Calculations on C3H5KN2O5 in Pnnm with r2SCAN with spin–orbit coupling yield a valence-band spin splitting Δv of 0.00 meV, a coefficient α of the SOC-induced valence-band spin splitting of 0.00 eV Å, a spin-orbit-induced spin splitting in the conduction band of 0.00 meV and a spin-splitting coefficient αCB of 0.00 eV Å.